formula	space group	case	functional	surface energy [J m-2]
La3Ge3Cl2	C2/m	(001) surface, ending in Ge over Cl	r2SCAN+rVV10	0.72